Simulation summary

Cd<sub>5</sub>S<sub>2</sub>Se<sub>4</sub>Zn (Cm)
functional: r2SCAN+rVV10
calculated widest gap in the density of states around E<sub>F</sub>: 1.264 eV
calculated occupied-unoccupied gap: 1.264 eV

Sn3Ge4Si5 (P1), neutral Ge vacancy (site 4 of 4), 24-atom cell, from the pure elements
functional: optB86b-vdW
remark: doubtful: it includes the strain energy of another functional's geometry
formation energy E<sub>f</sub>: 1.2 eV

Al3B3As4Sb2 (P3m1), S substituting for As (site 2 of 4), 1 in 12
functional: M05
net magnetic moment of the simulation cell (spin only): 1 Bohr magnetons
highest spin moment of any atom: 0.139 Bohr magnetons

BaSr, (001) film, about 10 Å thick, with La for the outermost Ba
functional: BEEF-vdW
workfunction: 2.8 eV

Co<sub>5</sub>NiPt<sub>6</sub> (Immm), (001) face, film thickness 11.3 Å
functional: PBEsol
D(E) averaged from about 0.2 eV below to about 0.2 eV above E<sub>F</sub>: 1.312 states/eV per atom
DOS spin polarization near E<sub>F</sub>: -61.17 %
highest spin moment of any atom: 2.031 Bohr magnetons

Bi<sub>2</sub>CaO<sub>8</sub>Ru (P2/m)
functional: HSE06
D(E) averaged from about 0.4 eV below to about 0.4 eV above E<sub>F</sub>: 0.139 states/eV per atom

Pd2AgAuSb8 (I4/mmm)
functional: PBEsol+DMFT
largest paramagnetic-state d-shell local moment at long times: 0.022 Bohr magnetons
largest equal-time local magnetic moment of any d shell: 0.734 Bohr magnetons
m*/m<sub>band</sub>: 1.005

Co<sub>4</sub>Pt (I4/m), (110) face, film thickness 12.0 Å
functional: PBEsol
magnetization M: 1.5 μ_B/atom